* CaPt3B (space group P-6m2), neutral Ca-on-Pt antisite, 30-atom cell, from the pure elements: r2SCAN formation energy 2.10 eV
* Zr5Ti3N8 (space group P2/m), neutral Ti vacancy (site 1 of 3), 32-atom cell, from the pure elements: HSE06 (remark: doubtful: it includes the strain energy of another functional's geometry) formation energy 2.74 eV
* Sc4FeCo3 (space group Fmmm): PBEsol+DMFT largest lasting moment of a d shell in the paramagnet 0.377 μB, largest instantaneous moment of a d shell 1.685 μB, mass enhancement of the quasiparticles 1.385
* intermetallic W2Pt4Ni3, (100) thin film, about 8 Å thick (on the ordered crystal's own axes), with Cu for the outermost Ni: HSE03 density of states within about 0.2 eV of the Fermi level 0.442 states/eV per atom
* intermetallic MgSc2Co (space group P4/mmm, #123), Zr incorporated on the Sc sublattice, 1 in 16: HISS (remark: doubtful: the average over energy may be far from the value at the Fermi level itself, and can even change the other way) density of states within about 0.4 eV of the Fermi level 0.278 states/eV per atom, spin polarisation near the Fermi level 64.55 %
* Cs4LiAg3Ti2Te8 (space group C2): PET-MAD-S 1.6 (machine-learned potential) bulk modulus 18 GPa
* Mg2Hg4Se3Te3 (space group P1, #1), neutral vacancy on the Mg sublattice (next to 3 Se and 1 Te), 36-atom cell, from the pure elements: HSE06 (remark: doubtful: it includes the strain energy of another functional's geometry) formation energy 4.64 eV
* Al3GaS6 (space group Cm): vdW-DF2 mean electron effective mass 0.39 m_e
* intermetallic Pt5PdCu6 (001) surface (space group P2/m, #10), 13.0 Å film: PBEsol+DMFT largest lasting moment of a d shell in the paramagnet 0.040 μB, largest instantaneous moment of a d shell 0.646 μB, mass enhancement of the quasiparticles 1.004
* MnCoGa (space group I4mm), (110) surface, 8.3 Å film: HSEsol (remark: doubtful: the run may have ended in a false, metastable or unconverged electronic or spin state) work function 4.83 eV
* intermetallic Sc5SnBi4 (space group I4/m, #87): r2SCAN+D3(BJ)+SOC density of states within about 0.2 eV of the Fermi level 0.261 states/eV per atom
* HfZr2S2Te2Se2 (space group Cm, #8): r2SCAN+D3(BJ) formation energy -1.48 eV/atom
* BaSe2S (space group P-42_1m, #113), Rb incorporated on the Ba sublattice, 1 in 8: PET-MAD-S 1.6 (machine-learned potential) substitution energy 2.51 eV
* intermetallic TiPd2 (space group I4/mmm, #139), Nb incorporated on the Pd sublattice, 1 in 18: HSE06 density of states within about 0.4 eV of the Fermi level 0.498 states/eV per atom
* Cu2C3S3 (space group P-1, #2), Pd incorporated on the Cu sublattice (site 3 of 3), 1 in 8: SG4 (remark: doubtful: it includes the strain energy of another functional's geometry) substitution energy -0.04 eV
* intermetallic Pd2AuBi (space group Fm-3m, #225): PBEsol volume 17.7 Å³/atom
* Ba5BiSbO2 (space group Cm, #8): PBEsol hole mass (harmonic mean over directions) 1.098 m_e, energy of mixing from Ba5Bi2O2 and Ba5Sb2O2 in the C2/m structure 0.475 meV/atom
* intermetallic Ba3Mg4La (space group P4/mmm, #123): PET-OMAD-S (machine-learned potential) shear modulus (Hill average) 10.61 GPa, Young's modulus (Hill average) 27.04 GPa, elastic constant C11 24.23 GPa, elastic constant C12 17.37 GPa, elastic constant C13 16.40 GPa, elastic constant C33 31.39 GPa
* Ga4Al2AsSb5 (space group C2), (100) surface, 12.8 Å film: LDA electron affinity 4.27 eV
* intermetallic CaYPt4In2 (space group P-6m2, #187), neutral antisite In on the Y sublattice, 32-atom cell, from the pure elements: MS1 (remark: doubtful: it includes the strain energy of another functional's geometry) formation energy 2.50 eV
* TaNiCu (space group P-6m2): EAM (force field) volume 13.3 Å³/atom
* intermetallic Co2PtNi3 (0001) surface (space group R-3m, #166), 6.2 Å film: r2SCAN work function 4.74 eV
* LaB2C (space group R-3m, #166): r2SCAN density of states within about 0.4 eV of the Fermi level 0.278 states/eV per atom
* ordered Mo0.5W1.5OsTe4 (space group P1, #1): PBEsol energy of mixing from Mo2OsTe4 and W2OsTe4 in the P-1 structure -1.158 meV/atom
* IrAl6Si2 (iridium aluminum silicide) (space group P31m, #157), Ru incorporated on the Ir sublattice, 1 in 6: SCAN (remark: doubtful: it includes the strain energy of another functional's geometry) substitution energy 1.10 eV
* chalcopyrite zinc germanium phosphide (space group I-42d, #122), Te incorporated on the Ge sublattice, 1 in 8: HSE06 theoretical widest gap near the Fermi level 0.299 eV, theoretical gap between filled and empty levels 0.171 eV; vs measured: undoped ZnGeP2 (chalcopyrite, I-42d): band gap = 2.2 eV (298 K)
* intermetallic Sc3Rh2Al (110) surface (space group P4/mmm, #123), 4.6 Å film: PBEsol+DMFT theoretical band gap 0.00 eV
* YSc2S3 (yttrium scandium sulfide) (space group P-3m1, #164), (10-10)-oriented surface, 12.9 Å film: LDA work function 3.86 eV
* TiCoSi (titanium cobalt silicide) (space group P4/nmm, #129), neutral antisite Co on the Ti sublattice, 24-atom cell: LDA density of states within about 0.4 eV of the Fermi level 0.827 states/eV per atom, net spin moment of the cell 0.000 μB, largest spin moment on one atom 0.000 μB
* intermetallic Sr3ZnIn (001) surface (space group Cmcm, #63), 11.3 Å film: r2SCAN density of states within about 0.2 eV of the Fermi level 0.567 states/eV per atom
* stannite Ag2CdGeSe4 (space group I-42m): PET-OMAD-S (machine-learned potential) volume 25.7 Å³/atom
* AgIn5Se8 (silver indium selenide) (space group P-42m, #111): r2SCAN elastic constant C44 17.34 GPa, Poisson's ratio (Hill average) 0.289, longitudinal speed of sound in a polycrystal 3.025 km/s, transverse speed of sound in a polycrystal 1.648 km/s, elastic Debye temperature 177.9 K